Within DFT (PBEsol), Cu2ClBr (Pmc21) is found to have a lattice parameter a of 3.837 Å, a b lattice parameter of 6.617 Å, a c-axis lattice parameter of 6.349 Å, a density of 4.995 g/cm^3, an average distance from each atom to its closest neighbor of 2.316 Å and a mean bond length at the Cu site for 4-fold coordination of 2.359 Å.

Within PBE+D3(BJ), a two-dimensional crystal of platinum selenide PtSe2 is found to have a lattice parameter a of 3.703 Å, an average distance from each atom to its closest neighbor of 2.517 Å and an out-of-plane distance between the outermost atoms of 2.657 Å.

the indium gallium antimonide InGaSb2 (P3m1, #156) was studied in DFT (PBE), where its lattice parameter a equals 4.533 Å, its c-axis lattice parameter equals 7.476 Å, its density equals 5.343 g/cm^3, its average distance from each atom to its closest neighbor equals 2.745 Å and its mean bond length at the In site for 4-fold coordination equals 2.835 Å.

Within PBE+D3(BJ), a two-dimensional crystal of Bi1 S1 Sb1 Te2 is found to have a lattice parameter a of 4.167 Å, an average distance from each atom to its closest neighbor of 2.958 Å and an out-of-plane distance between the outermost atoms of 6.962 Å.

A two-dimensional crystal of platinum oxide PtO2 (double layer, interlayer rotation 180°, O–O eclipsed across the interface) was studied in PBE+D3(BJ), where its lattice parameter a equals 3.139 Å, its average distance from each atom to its closest neighbor equals 2.046 Å, its out-of-plane distance between the outermost atoms equals 6.753 Å and its interlayer separation d (center to center) equals 4.853 Å.

A sheet of GeSSe (two layers, turned 180°, S over Ge) was studied in PBE+D3(BJ), where its lattice parameter a equals 3.504 Å, its average distance from each atom to its closest neighbor equals 2.480 Å, its out-of-plane distance between the outermost atoms equals 8.746 Å and its interlayer separation d (center to center) equals 5.829 Å.

Within PBE+D3(BJ), a two-dimensional crystal of indium gallium sulfide InGaS2 (parallel bilayer, S-on-Ga stacking) is found to have a lattice parameter a of 3.723 Å, an average distance from each atom to its closest neighbor of 2.443 Å, an out-of-plane distance between the outermost atoms of 12.86 Å and an interlayer separation d (center to center) of 7.917 Å.

Within DFT (PBEsol), the lithium magnesium arsenide LiMgAs (P4/nmm, #129) is found to have a lattice parameter a of 3.926 Å, a c-axis lattice parameter of 6.695 Å, a density of 3.416 g/cm^3, an average distance from each atom to its closest neighbor of 2.611 Å and a mean bond length at the As site for 9-fold coordination of 2.715 Å.

Within DFT (PBEsol), α-Ti (P63/mmc) is found to have a lattice parameter a of 2.896 Å, a c-axis lattice parameter of 4.582 Å, a density of 4.778 g/cm^3, an average distance from each atom to its closest neighbor of 2.836 Å and a mean bond length at the Ti site for 12-fold coordination of 2.866 Å. Measurements on it find a = 2.95, c = 4.72 Å and a density of 4.5 g/cm³ (wire).

Within rev-vdW-DF2, a two-dimensional crystal of Bi1 Ge1 Sb1 Te4 (double layer, interlayer rotation 180°, Te–Te eclipsed across the interface) is found to have a lattice parameter a of 4.274 Å, an average distance from each atom to its closest neighbor of 3.003 Å, an out-of-plane distance between the outermost atoms of 26.43 Å and an interlayer separation d (center to center) of 15.20 Å.

Within rev-vdW-DF2, a sheet of C (two layers, parallel, C over a hollow) is found to have a lattice parameter a of 2.465 Å, an average distance from each atom to its closest neighbor of 1.423 Å, an out-of-plane distance between the outermost atoms of 3.353 Å and an interlayer separation d (center to center) of 3.353 Å.

MgCdCl4 (C2/m) was studied in PBE+D3(BJ), where its lattice parameter a equals 11.84 Å, its b lattice parameter equals 3.722 Å, its c-axis lattice parameter equals 6.497 Å, its density equals 3.286 g/cm^3, its average distance from each atom to its closest neighbor equals 2.538 Å and its β angle of the conventional unit cell equals 100.6 °.

A two-dimensional crystal of Pt1 S1 Se1 (double layer, interlayer rotation 180°, Se–Se eclipsed across the interface) was studied in PBE+D3(BJ), where its lattice parameter a equals 3.628 Å, its average distance from each atom to its closest neighbor equals 2.443 Å, its out-of-plane distance between the outermost atoms equals 7.758 Å and its interlayer separation d (center to center) equals 5.197 Å.

Within PBE+D3(BJ), a two-dimensional crystal of S1 Se1 Si1 (double layer, interlayer rotation 180°, Se–Se eclipsed across the interface) is found to have a lattice parameter a of 3.373 Å, an average distance from each atom to its closest neighbor of 2.372 Å, an out-of-plane distance between the outermost atoms of 8.660 Å and an interlayer separation d (center to center) of 5.901 Å.

Pt2 S1 Se1 Te2 (P3m1, #156) was studied in PBE+D3(BJ), where its lattice parameter a equals 3.886 Å, its c-axis lattice parameter equals 9.684 Å, its density equals 9.916 g/cm^3, its average distance from each atom to its closest neighbor equals 2.576 Å and its mean bond length at the Pt site for 6-fold coordination equals 2.589 Å.

A sheet of Pt3Se4Te2 (two layers, turned 180°, Se over Te) was studied in PBE+D3(BJ), where its lattice parameter a equals 3.860 Å, its average distance from each atom to its closest neighbor equals 2.580 Å, its out-of-plane distance between the outermost atoms equals 27.53 Å and its interlayer separation d (center to center) equals 14.98 Å.